When the reaction P-O + CH3OH → P-OCH3 + H-O of one molecule with one P-O bond in phosphosilicate glass with one P to eight Si (modelled as Si32P4O74) (at one 1.58 Å bond picked for a low transition state, with the attacked P bonded to 4 O, and the leaving O to 1 P and 1 Si at an angle of 137° to the bond, with the molecule beside it, before it reacts) is calculated with r²SCAN+rVV10 (remark: the glass is a bond-switching model), the QTAIM charge of the attacked P center is 3.76 e, the net Bader charge on the departing O is -1.59 e, the q_Bader(O of the molecule) is -1.16 e and the QTAIM charge of the transferred H atom is 0.60 e.